Formula; System; Method; Remark; Result
amorphous SiO2 with 4.1 OH per nm²; "reaction O-H* + ZrCl4 → O-ZrCl3* + HCl at a full inhibitor layer of (dimethylamino)trimethylsilane (bound by SiMe3(NMe2) + H* → SiC3H9* + C2H7N; 2.8 per nm²), 1.45 nm² cell, gas at 10 Pa"; transition-state theory on r²SCAN+rVV10; "not checked against measurements; one patch of a glass that a learned potential made; the slab has a lower form; with estimated vibrations"; "Arrhenius activation energy at 250 °C, relative to the adsorbed state 1.07 eV; log10 of the prefactor of the reaction from the adsorbed state in s⁻¹ at 250 °C 11.1; log10[k(250 °C)/s⁻¹] for the adsorbed precursor state reacting 0.8; log10 of the backward rate constant (s⁻¹) at 250 °C 10.7; log10 γ (γ = reaction probability per collision) at 250 °C -11.2"
amorphous Si₃N₄ film surface with NH₂ and NH site densities of 4.3 and 4.3 nm⁻², respectively; reaction NH2* + EtSH → SEt* + NH3 (EtSH = ethanethiol), 1.16 nm² cell, gas at 10 Pa; transition-state theory on rev-vdW-DF2//r²SCAN+rVV10; "this method missed its lab check on sticking probabilities; its edge-sharing tetrahedra may be unusually reactive; one patch of a glass that a learned potential made; the slab has a lower form"; "Arrhenius activation energy at 250 °C, relative to the adsorbed state 1.08 eV; log10[k(250 °C)/s⁻¹] for the adsorbed precursor state reacting 1.4; log10 of the backward rate constant (s⁻¹) at 250 °C 0.8; log10 γ (γ = reaction probability per collision) at 250 °C -10.1"
clean (110) facet of W; "reaction [C7H7N]H* + HfCl4 → [C7H7N]HfCl3* + HCl at a full inhibitor layer of p-toluidine (bound by toluidine → C7H8N* + ½ H2; 2.0 per nm²), 1.48 nm² cell, gas at 10 Pa"; transition-state theory on r²SCAN+rVV10; "not checked against measurements; with estimated vibrations"; "Arrhenius activation energy at 250 °C, relative to the adsorbed state 1.86 eV; log10 of the prefactor of the reaction from the adsorbed state in s⁻¹ at 250 °C 13.1; log10[k(250 °C)/s⁻¹] for the adsorbed precursor state reacting -4.8; log10 of the backward rate constant (s⁻¹) at 250 °C 11.9; log10 γ (γ = reaction probability per collision) at 250 °C -10.3"
amorphous Al2O3 with 7.2 OH per nm²; "reaction [C5HF6O2]* + Mo(CO)6 → [C5HF6O2]Mo(CO)5* + CO at a full inhibitor layer of hexafluoroacetylacetone (enol) (bound by Hhfac + OH* → C5HO2F6* + H2O; 2.7 per nm²), less one molecule per cell,, 1.11 nm² cell, gas at 10 Pa"; transition-state theory on HSE06-D3(BJ)//r²SCAN+rVV10; "not checked against measurements; one patch of a glass that a learned potential made; the slab has a lower form; with estimated vibrations"; "Arrhenius activation energy at 250 °C, relative to the adsorbed state 1.86 eV; log10[k(250 °C)/s⁻¹] for the adsorbed precursor state reacting -5.7; log10 of the backward rate constant (s⁻¹) at 250 °C 11.5; log10 γ (γ = reaction probability per collision) at 250 °C -19.4"